Computed values

## Al3LiCa2 in C2/m
DFT (PBEsol) results
electronic DOS in a window of about ±0.4 eV centered on the Fermi energy: 0.553 states/eV per atom

## zinc-blende BP
SevenNet-l3i5 (machine-learned potential) results
isotropic aggregate VP: 8.442 km/s
isotropic aggregate VS: 4.296 km/s
Debye temperature ΘD from the average sound velocity: 630.7 K
experimental value: Debye temperature 985 K

## Au5CuNi6 in Pmm2
PET-OMat-S (machine-learned potential) results
highest zone-center phonon frequency of the computed cell: 270.9 cm-1

## Al2YLaO6 in R32, neutral Al antisite on the La site (Al_La), 40-atom cell, μi = μi(pure element)
DFT (PBE) results
remark: doubtful: it includes the strain energy of another functional's geometry
defect formation energy: 4.17 eV

## TiZrSi2 in Pmc2_1
DFT (PBE) results
electronic DOS in a window of about ±0.2 eV centered on the Fermi energy: 0.294 states/eV per atom

## hcp Al (10-10) in P6_3/mmc, 4.9 Å thick film
PET-MAD-S 1.6 (machine-learned potential) results
surface energy per unit area: 0.83 J/m2
experimental value: Al (Fm-3m): mean surface energy 0.98 J/m² (crystal-vapor)

## TaGeSi (0001) in P3_212, 8.9 Å thick film
DFT (PBE) results
⟨dNN⟩: 2.603 Å
slab thickness d between the centres of the outermost atoms: 7.144 Å
minimum distance between any two atoms: 2.537 Å

## hcp Cu in P63/mmc, (0001) surface, 12.6 Å film
PW91 results
electronic DOS in a window of about ±0.2 eV centered on the Fermi energy: 0.303 states/eV per atom

## FeCo (001) in P2/c, 3.4 Å thick film
r2SCAN meta-GGA results
work function φ: 4.22 eV

## Zr4CuLiS8 in I-4m2
GFN1-xTB (tight binding) results
electronic DOS in a window of about ±0.4 eV centered on the Fermi energy: 0.826 states/eV per atom

## ReVB4 in P-6m2
MACE-MPA-0 (machine-learned potential) results
remark: without LO-TO splitting
highest-frequency Γ mode without LO–TO splitting: 652 cm-1

## Al3In2As2Sb3 in Cm, neutral Al antisite on the In site (Al_In) (next to 1 As and 3 Sb), 30-atom cell, μi = μi(pure element)
r2SCAN+D3(BJ) results
remark: doubtful: it includes the strain energy of another functional's geometry
defect formation energy: -0.11 eV